First-principles data

| crystal | space group | system | theory | remark | result |
|---|---|---|---|---|---|
| Zn5MgO6 | R3, No. 146 | - | GGA-PBEsol | - | reciprocal of the direction-averaged inverse hole effective mass 0.573 m_e; Voigt–Reuss–Hill shear modulus 40.49 GPa; Young's modulus E in the Hill approximation 110.8 GPa; single-crystal elastic constant C11 198.7 GPa; single-crystal elastic constant C12 120.0 GPa |
| ScGaO3 | R32 | - | GLLB-SC | doubtful | reciprocal of the direction-averaged inverse hole effective mass 1.711 m_e |
| MnH2O2 | P-3m1, No. 164 | constrained to the MgH2O2 lattice | revTPSS | doubtful | reciprocal of the direction-averaged inverse hole effective mass 1.509 m_e |
| InAl2Y3N6 | P31m, No. 157 | - | rev-vdW-DF2 | - | reciprocal of the direction-averaged inverse hole effective mass 2.301 m_e |
| GeSc4Te7 | P-3m1 | - | r2SCAN+rVV10 | - | reciprocal of the direction-averaged inverse hole effective mass 0.445 m_e; Voigt–Reuss–Hill shear modulus 20.51 GPa; Young's modulus E in the Hill approximation 50.71 GPa; single-crystal elastic constant C11 79.14 GPa; single-crystal elastic constant C12 19.49 GPa |
| ordered Sn0.5Ge0.5Se | Cmc21, No. 36 | - | SCAN | - | reciprocal of the direction-averaged inverse hole effective mass 0.299 m_e |
| chalcopyrite-type LiPN2 | - | (001)-plane biaxial strain: -0.5% | r²SCAN | - | reciprocal of the direction-averaged inverse hole effective mass 1.274 m_e |
| Ga2InSc3N6 | Cm, No. 8 | (001)-plane biaxial strain: +1.5% | GGA-PBEsol | doubtful | reciprocal of the direction-averaged inverse hole effective mass 0.955 m_e |
| CsScCl4 | P42/nmc | +1% biaxial strain in the (001) plane | rev-vdW-DF2 | - | reciprocal of the direction-averaged inverse hole effective mass 2.070 m_e |
| Ag3PS3 | R3c, No. 161 | - | r²SCAN | - | reciprocal of the direction-averaged inverse hole effective mass 0.565 m_e |
| ordered Zr0.5Ti0.5O2 | P-4m2, No. 115 | at p = 2.5 GPa | rSCAN | doubtful | reciprocal of the direction-averaged inverse hole effective mass 1.203 m_e |
| LiNa7B4O10 | P1, No. 1 | (001)-plane biaxial strain: -1% | GGA-PBE | doubtful | reciprocal of the direction-averaged inverse hole effective mass 8.634 m_e |
| TiSnSr2O6 | Pmm2, No. 25 | - | GGA-PBEsol | doubtful | reciprocal of the direction-averaged inverse hole effective mass 1.106 m_e |
| Ag2CO3 (silver carbonate) | P21/m, No. 11 | [100], [010] shear strain component = +2.4% | PBE+D3 | doubtful | reciprocal of the direction-averaged inverse hole effective mass 1.145 m_e |
| half-Heusler BiFeNb | F-43m, No. 216 | - | GGA-PBEsol | - | reciprocal of the direction-averaged inverse hole effective mass 0.947 m_e; Voigt–Reuss–Hill shear modulus 62.12 GPa; Young's modulus E in the Hill approximation 165.4 GPa; single-crystal elastic constant C11 300.7 GPa; single-crystal elastic constant C12 95.44 GPa |
| GaInO3 | R32, No. 155 | (0001)-plane biaxial strain: -1.5% | PBE+D3(BJ) | doubtful | reciprocal of the direction-averaged inverse hole effective mass 2.341 m_e |
| Zn3CdMg2O6 | Cm, No. 8 | - | revPBE | doubtful | reciprocal of the direction-averaged inverse hole effective mass 0.768 m_e |
| InBN2 | P-4m2, No. 115 | - | LDA | - | reciprocal of the direction-averaged inverse hole effective mass 0.340 m_e; Voigt–Reuss–Hill shear modulus 121.3 GPa; Young's modulus E in the Hill approximation 309.4 GPa; single-crystal elastic constant C11 416.1 GPa; single-crystal elastic constant C12 76.01 GPa |
| Mg2BVO6 | R3 | - | GGA-PBE | doubtful | reciprocal of the direction-averaged inverse hole effective mass 2.647 m_e |
| MgS | P63mc | -0.75% biaxial strain in the (11-20) plane | GGA-PBEsol | - | reciprocal of the direction-averaged inverse hole effective mass 0.699 m_e; E_strained − E_unstrained 0.597 meV per atom; mean in-plane stress σ∥ (positive = tensile) -0.558 GPa |
| K2BaS2 | P-3m1, No. 164 | - | r2SCAN+rVV10 | doubtful | reciprocal of the direction-averaged inverse hole effective mass 2.564 m_e |
| GeBi3SbS7 | P3m1 | - | LDA | - | reciprocal of the direction-averaged inverse hole effective mass 0.338 m_e |
| SnGa8GeO16 | P-1, No. 2 | (010)-plane biaxial strain: -3%, cell clamped out of plane | PBEsol+D3 | doubtful | reciprocal of the direction-averaged inverse hole effective mass 2.868 m_e |
| Y2InGaO6 | P-6m2 | - | GGA-PBE | - | reciprocal of the direction-averaged inverse hole effective mass 1.178 m_e |